Computed values

compound; symmetry; case; measured; theory; result
tetragonal SnZn2S4(1 0 1); I-42m; -; -; band alignment in G0W0 (on r2SCAN's bands); "G0W0 ionization potential 7.60 eV; electron affinity from one-shot GW 4.42 eV"
BiCuOSe; P4/nmm; -; density = 8.9 g/cm³ (ZrCuSiAs type, 298 K, theoretical density from lattice parameters); r2SCAN; "density ρ 8.81 g cm⁻³; energy relative to competing phases -8 meV/atom; atomisation energy per atom 3.61 eV/atom"
Y3AcBi8Ta4O28; P2/m; -; -; r2SCANh; calculated bandgap energy 3.33 eV
PbBi2S4; R-3m; -; -; the study of doping limits (r2SCAN+rVV10, against HSE06's band edges); "n-type Fermi-level pinning position below the conduction band edge 0.13 eV; p-type Fermi level limit above E_v 0.55 eV"
cubic ZnNi4Sc; F-43m; face: (1 1 0); -; r2SCAN+rVV10; "minimum surface energy among terminations of the (110) plane 1.84 J/m2; work function Φ of the (110) surface (lowest-energy termination) 3.87 eV"
cubic Co3Sc; Pm-3m; -; -; r2SCAN; magnetic moment per atom 0.94 μB/atom
rhombohedral MnCoO3(10-17); R-3; -; -; r2SCAN; E_surf 1.19 J/m2
triclinic Tl2GeSe3; P-1; -; -; the study of doping limits (r2SCAN+rVV10, against HSE06's band edges); p-type Fermi level limit above E_v -0.09 eV
tetragonal ZnPt7Sr2P3(1 1 6); I-4m2; -; -; r2SCAN; work function Φ 4.12 eV
antiperovskite trisodium oxybromide; -; -; -; r2SCAN; magnetic moment per atom 0.00 μB/atom
triclinic Cr8Sc7NiTe8O48; P-1; -; -; r2SCAN+U; formation energy from the elements -2.22 eV/atom
GdNiSi2; Cmcm; (131) surface; -; r2SCAN; work function Φ 3.97 eV